DFT results

Task: estimate the linear response in r2SCAN result for Nb₂Ti (space group C2/m).
Answer: electron-phonon coupling parameter λ_el-ph 1.16

Q: What does linear response in PBEsol give for PtAg3 (space group Pm-3m)?
A: The electron-phonon coupling parameter λ_el-ph is 0.14.